Computed values

Fe3Ga2SiGe3 (Cmcm) / optPBE-vdW (remark: doubtful: it includes the strain energy of another functional's geometry) / energy of mixing from Fe3Ga2Si4 and Fe3Ga2Ge4 in the Cmcm structure 10.89 meV/atom